DFT results

| crystal | symmetry | case | functional | remark | result | observed |
|---|---|---|---|---|---|---|
| Ag5Sn | - | slab model of the (010) surface, thickness ≈ 9 Å, indexed as {110} in the underlying cubic cell, In substituted for the outermost Ag | GGA-PBEsol | - | average nearest-neighbor distance 2.889 Å; z_max − z_min of the atomic positions 8.039 Å; shortest interatomic distance between a substituted site and the remainder of the film 3.053 Å | - |
| Ag5Al3 | R3m, #160 | gallium at the aluminum position (site 1 of 3), sublattice concentration 1/12 | r2SCAN meta-GGA | - | energy of substitution 0.15 eV | - |
| TaW2SnS8 | Cm, #8 | two-dimensional (2D) nanosheet, layer count 2 | r2SCAN+SOC | - | workfunction 5.95 eV | - |
| TaNbCN | P3m1, #156 | - | HSE06 hybrid DFT | - | D(E) averaged from about 0.4 eV below to about 0.4 eV above EF 0.305 states/eV per atom | - |
| Hf2AgCu | P4mm | - | optB88-vdW | - | D(E) averaged from about 0.4 eV below to about 0.4 eV above EF 0.516 states/eV per atom | - |
| PbCd2SeTe2 | Cm, #8 | (010) surface, film 6.8 angstroms in thickness | DFT-LDA | - | ionization potential 5.21 eV | - |
| Pt4Ag | C2/m | (001) surface, 12.0 Å film | GGA-PBEsol | - | surface energy 2.29 J m-2 | - |
| 6R-tantalum disulphide | R3m, #160 | cadmium at the tantalum position (site 2 of 2), sublattice concentration 1/8 | HSE06 hybrid DFT | doubtful: it includes the strain energy of another functional's geometry | energy of substitution 4.18 eV | - |
| SiSn | Fmmm, #69 | neutral lithium interstitial, in the silicon-rich limit, using a cell of 48 atoms | r2SCAN+rVV10 | doubtful: it includes the strain energy of another functional's geometry | energy of formation -0.33 eV | - |
| Au3Sn2Sb2 | C2/m, #12 | - | BLYP | - | D(E) averaged from about 0.2 eV below to about 0.2 eV above EF 0.418 states/eV per atom | - |
| MnCo3B2 | Fmm2, #42 | - | GGA-PBEsol | - | length of lattice vector a 4.149 Å; b-axis lattice constant 7.134 Å; lattice constant c 6.950 Å | - |
| TaPt | Cmcm, #63 | (110) surface, film 8.1 angstroms in thickness | r2SCAN meta-GGA | - | calculated bandgap energy 0.00 eV | bulk TaPt (phase not stated): band gap 0 eV (a metal, no gap) |
| La2PdO2 | I4/mmm | (100) surface, 5.9 Å film | vdW-DF2 | - | calculated bandgap energy 0.00 eV | - |
| Ti2Ta2Ru3Cu | R3m, #160 | (11-20) surface, film 4.4 angstroms in thickness | r2SCAN+D3(BJ)-ATM | - | D(E) averaged from about 0.2 eV below to about 0.2 eV above EF 0.937 states/eV per atom | - |
| chalcopyrite CdSnP2 | I-42d | Se substituting for Sn, 1 in 8 | r2SCAN meta-GGA | - | calculated largest eigenvalue gap in the neighborhood of the Fermi level 0.513 eV; calculated HOMO-LUMO gap 0.513 eV | undoped CdSnP2 (chalcopyrite, I-42d): band gap 1.17 eV (direct, lowest interband transition A) |
| Li2CaBr4 | C2/m | (110) surface, 16.2 Å film | r2SCAN meta-GGA | - | ionization potential 7.29 eV | - |